Computed values

La<sub>6</sub>MgAg<sub>5</sub> [Immm] / r2SCAN meta-GGA / volume-normalized absorption cross section of a small nanosphere in water (400–700 nm): 26 μm²/μm³ / volume-normalized absorption cross section of a small nanosphere in water (700–1350 nm): 6.8 μm²/μm³
Nb<sub>3</sub>Rh<sub>3</sub>Pd<sub>2</sub> [Immm] / r2SCAN meta-GGA / reflectivity (450 nm): 62 % / reflectivity (550 nm): 62 % / reflectivity (633 nm): 64 % / reflectivity (650 nm): 64 %
Cs2GaVCl6 [Fm-3m] / r2SCAN+U+rVV10 shifted to the HSE06 gap / direct absorption coefficient at 589 nm: 0.031 per μm / ideal solar cell efficiency η (thickness L = 0.5 μm, direct absorption): 4.7 %
Ba6PdAg2N [P21/c] / r2SCAN meta-GGA / heat of formation: -0.4 eV per atom
W<sub>2</sub>Mo<sub>13</sub> [P-1] / r2SCAN meta-GGA / heat of formation: 0.0 eV per atom
SrB2S3O13 [Pnma] / r2SCAN+SOC / valence-band spin-splitting energy: 0.00 meV / k-linear spin-splitting coefficient of the valence band: 0.00 eV Å / conduction-band spin splitting: 0.00 meV / CB spin-splitting coefficient α: 0.00 eV Å
CrMnPtGa [F-43m] / r2SCAN meta-GGA / reflectivity (450 nm): 39 % / reflectivity (550 nm): 44 % / reflectivity (633 nm): 44 % / reflectivity (650 nm): 43 %
SrCaCuO<sub>3</sub> [C2/m] / r2SCAN meta-GGA / d<sub>NN</sub>(Cu–O): 1.92 angstrom / d<sub>NN</sub>(Ca–O): 2.37 angstrom / d<sub>NN</sub>(Sr–O): 2.44 angstrom
FeRh2IrO8 [Cmmm] / r2SCAN+U / Fe-3d N(E<sub>F</sub>) per eV per Fe atom: 0.13 / Rh-4d N(E<sub>F</sub>) per eV per Rh atom: 0.60 / Ir-5d N(E<sub>F</sub>) per eV per Ir atom: 1.07 / O-2p N(E<sub>F</sub>) per eV per O atom: 0.30
ScZr<sub>3</sub>Sn<sub>2</sub>C<sub>2</sub> [P3m1] / r2SCAN meta-GGA / plasma frequency ω<sub>p</sub>: 4.17 eV / RMS Fermi velocity: 5.85 ×10⁵ m/s / resistivity–mean free path product (ρλ): 17.5 ×10⁻¹⁶ Ω m² / smallest intraband plasma frequency: 2.66 eV / maximum Drude plasma frequency: 4.75 eV / product of bulk resistivity and mean free path (ρ<sub>0λ</sub>) along the optimal axis: 14.2 ×10⁻¹⁶ Ω m²
NiRhSi [P4/nmm] / r2SCAN meta-GGA / bulk elastic modulus: 237 GPa
Sc5P4Se [I4/m] / r2SCAN meta-GGA / plasma frequency ω<sub>p</sub>: 3.52 eV / RMS Fermi velocity: 6.79 ×10⁵ m/s / resistivity–mean free path product (ρλ): 27.4 ×10⁻¹⁶ Ω m² / smallest intraband plasma frequency: 3.42 eV / maximum Drude plasma frequency: 3.72 eV / product of bulk resistivity and mean free path (ρ<sub>0λ</sub>) along the optimal axis: 24.6 ×10⁻¹⁶ Ω m²
ScRhBi [F-43m] / r2SCAN meta-GGA / ħω_p (intraband, unscreened): 4.37 eV / lowest plasmon frequency: 1.28 eV / width of the transparency window above the plasmon: 0.00 eV / percentage of solar radiation absorbed by an opaque slab: 54 % / luminous transmittance of a 10 nm thick film: 30 % / avg. Im ε<sub>inter</sub> for λ from 800 to 2500 nm: 5.0
Ba<sub>2</sub>Cd<sub>2</sub>O<sub>2</sub>TeSe [P3m1] / r2SCAN+rVV10 / effective mass of holes in the a–b plane: 0.51 m0
RbK3As2O5 [Cm, monoclinic] / r2SCAN meta-GGA / As 4p electron count per atom (filled states): 1.9 / occupied As 4p band center relative to the valence band maximum: -3.56 eV / O 2p electron count per atom (filled states): 5.1 / occupied O 2p band center relative to the valence band maximum: -2.41 eV
Sr<sub>3</sub>LaY<sub>3</sub>Te<sub>8</sub> [R-3m] / r2SCAN+rVV10 / abs(C<sub>Q</sub>) for La: 2.16 MHz / max. NQR freq. (La): 0.462 MHz / Y-site V<sub>zz</sub>: 1.49 ×10²¹ V/m² / Y-site field-gradient asymmetry parameter: 0.93